DFT results

Q: What does M06-SX give for L10 NiFe (P4/mmm)?
A: The computed E$_{g}$ is 0.00 eV.

Task: estimate the HSE06+D3 result for orthorhombic Cl (Cmce) (uniaxially strained by +2.25% along [100]).
Answer: computed E$_{g}$ 4.34 eV

Q: What does TPSS give for cubic Sr$_{6}$SnO$_{8}$ (Fm$\bar{3}$m)?
A: The computed E$_{g}$ is 2.74 eV.

Task: estimate the r2SCAN meta-GGA result for Cs4PtO4 (C2/m) (-3% biaxial strain in the (001) plane).
Answer: computed E$_{g}$ 0.00 eV

Q: What does GW (G₀W₀@r2SCAN) give for orthorhombic Zn$_{2}$CdO$_{3}$ (Cmc2$_{1}$)?
A: The computed E$_{g}$ is 1.23 eV.

Q: What does DSH give for SrB2S4 (R-3) (+2% biaxial strain in the (0001) plane)?
A: The computed E$_{g}$ is 4.87 eV.

Q: What does HSE06 hybrid DFT give for tetragonal Sr$_{2}$IrO$_{4}$ (P4/mmm) (-3% (100) biaxial strain, out-of-plane dimension fixed)?
A: The computed E$_{g}$ is 1.75 eV.
Experimentally, unstrained Sr2IrO4 (I41/acd) has a band gap of 0.62 eV (charge gap, approximate).

Q: What does HSE06 hybrid DFT give for cubic ZrB$_{12}$ (Fm$\bar{3}$m)?
A: The computed E$_{g}$ is 0.00 eV.
When it is measured, the band gap is 0 eV (a metal, no gap).

Task: estimate the HSE06 hybrid DFT result for tetragonal Ba$_{2}$MgCdAs$_{4}$ (I$\bar{4}$m2) (keeping the Ba$_{2}$MgZnAs$_{4}$ lattice).
Answer: computed E$_{g}$ 0.24 eV

Task: estimate the BEEF-vdW result for monoclinic Pd$_{4}$CuAg (C2/m).
Answer: computed E$_{g}$ 0.00 eV

Task: estimate the HSE06 hybrid DFT result for cubic AgSnBi (F$\bar{4}$3m).
Answer: computed E$_{g}$ 0.00 eV

Task: estimate the r2SCAN meta-GGA result for rhombohedral Mn$_{2}$Ni$_{3}$ (R$\bar{3}$m) ((10$\bar{1}$0)-plane biaxial strain: -2.4%).
Answer: computed E$_{g}$ 0.00 eV